Simulation summary

Compound  Symmetry  Case  Method  Remark  Result
Se6 Sn1 Ti2  C2/m  -  rev-vdW-DF2  -  E$_{form}$ -0.8 eV/atom
Cl1 Se1 Y1  Pmmn  on the lattice of YSCl  r2SCAN+D3(BJ)  -  average electron effective mass 0.63 m0
Ge3 Pt2  P$\bar{3}$m1  -  GGA-PBEsol  -  E$_{form}$ -0.3 eV/atom
N5 Ta2 W3  Amm2  at 10 GPa  MGGAC  -  DOS near E$_{F}$ (about ±0.2 eV) 0.365 states/eV per atom
orthorhombic BaSiO$_{3}$  -  -  HSE  -  calculated lowest direct band-gap energy E$_{dir}$ 6.523 eV; median of the energy distribution of optical transitions 13.19 eV
B1 In2 Pd6  Fm$\bar{3}$m  -  PET-MAD-S 1.6 (machine-learned potential)  -  bulk modulus B$_{0}$ 150 GPa
Pt2 Si1  Fm$\bar{3}$m  -  LDA  -  DOS near E$_{F}$ (about ±0.2 eV) 0.578 states/eV per atom; average v$_{F}$ 5.034 10⁵ m/s
Ba2 Ni1 Pt1 S6  Fm$\bar{3}$m  at 3 GPa  HSE  -  calculated VBM–CBM gap 0.0 eV
Ag2 Ca1 Mg2 N6 Si2 Sr1  C2  -  HSE  -  average electron effective mass 0.37 m0
As2 Sc4 Se3  C2/m  -  HSE  -  average volume per atom 23 Å^3/atom
Cr1 Mo1 O6 V2  R3  -  r²SCAN  doubtful  DOS near E$_{F}$ (about ±0.2 eV) 0.625 states/eV per atom; spin polarisation near the Fermi level -26.49 %; maximum spin magnetic moment on a single atom 2.667 μ_B
Mo5 Nb1 W4  P4/mmm  -  MS-PBEl  doubtful: the k-mesh, or the interpolation on it, may be too coarse  DOS near E$_{F}$ (about ±0.2 eV) 0.590 states/eV per atom
Cd1 Pb4 S1 Te6 Zn2  Cm  on the lattice of Zn2CdHg4STe6  GGA-PBEsol  -  hole conductivity effective mass (directional harmonic mean) 0.579 m0
Mg2 O6 Sr1 U1  R$\bar{3}$  -  MACE-MPA-0 (machine-learned potential)  -  C$_{44}$ 36.14 GPa; ν$_{VRH}$ 0.312; polycrystalline P-wave velocity 5.696 km s⁻¹; polycrystalline transverse sound velocity 2.979 km s⁻¹; Debye temperature from elastic constants 408.7 K
Fe3 Ni2 Pt1  P3m1  -  HISS  -  magnetic moment per atom 1.8 μB/atom
Ag7 Ni2  I4/mmm  started as I4/mmm  SOGGA11  -  E$_{form}$ 0.1 eV/atom
Nb2 Se8 Sn1 V1  P3m1  -  r2SCAN+rVV10  doubtful: it includes the strain energy of another functional's geometry  E$_{form}$ -0.8 eV/atom
BaSr3O3  Imm2  -0.5% biaxial strain in the (001) plane  GLLB-SC  -  calculated VBM–CBM gap 1.3 eV
Ca1 La1 O1 P1  R$\bar{3}$m  -  r²SCAN  -  average volume per atom 23 Å^3/atom
Ba1 Cd1 H1 N1  P6$_{3}$mc  -  GGA-PBEsol  doubtful: two programs disagree under PBEsol  real refractive index (193 nm) 1.766
Ti3W  Immm  -  PET-OMat-S (machine-learned potential)  -  VRH shear modulus G 37.71 GPa; modulus of elasticity (Hill average) 103.0 GPa; ν$_{VRH}$ 0.366; polycrystalline P-wave velocity 4.690 km s⁻¹; polycrystalline transverse sound velocity 2.155 km s⁻¹; Debye temperature from elastic constants 282.6 K
Al3 N4 Ti1  Pm$\bar{3}$m  -  PBEsol+DMFT  -  maximum PM-phase persistent d-shell moment 0.185 μ_B; highest instantaneous on-site magnetic moment of the d electrons 1.446 μ_B; quasiparticle mass enhancement 1.336
orthopyroxene MgGeO$_{3}$  -  -2.25% biaxial strain in the (001) plane  r²SCAN  -  lowest optical phonon frequency at Γ (imaginary shown as negative) 58.75 cm^-1
Cu3 Nb5  P4/mmm  -  r²SCAN  -  DOS near E$_{F}$ (about ±0.2 eV) 0.808 states/eV per atom
Ni3 Pt2 Rh1  P3m1  -  r²SCAN  -  DOS near E$_{F}$ (about ±0.2 eV) 1.023 states/eV per atom; spin polarisation near the Fermi level -40.79 %; maximum spin magnetic moment on a single atom 0.942 μ_B
C$_{4}$H$_{11}$NO$_{2}$S  Pmn2$_{1}$  +3.38% shear strain between [100] and [001]  rVV10  -  hole conductivity effective mass (directional harmonic mean) 1.435 m0; strain energy E$_{s}$ 0.482 meV/atom; shearing stress (τ) 0.539 GPa
Pb4 Se5 Sn2 Te1  P3m1  at 6 GPa  GGA-PBEsol  -  volume strain ε$_{V}$ -8.996 %
CdGeTeO6  P-31m  -  rev-vdW-DF2  -  DOS near E$_{F}$ (about ±0.4 eV) 0.573 states/eV per atom
F1 I1 O2  Cc  -  rev-vdW-DF2  doubtful: it relaxed to a cell whose proportions differ from the given one's by over 8%  hole conductivity effective mass (directional harmonic mean) 2.159 m0
Ag1 Cu3 Ga5  I$\bar{4}$m2  -  vdW-DF2  doubtful  DOS near E$_{F}$ (about ±0.2 eV) 0.322 states/eV per atom
Er6 In2 N1  Fm$\bar{3}$m  on the lattice of La6In2N  GGA-PBEsol  -  spin polarisation near the Fermi level -93.98 %; maximum spin magnetic moment on a single atom 2.423 μ_B
C$_{6}$H$_{8}$N$_{2}$O$_{2}$  P2$_{1}$/c  -  sX-LDA  -  calculated lowest direct band-gap energy E$_{dir}$ 3.017 eV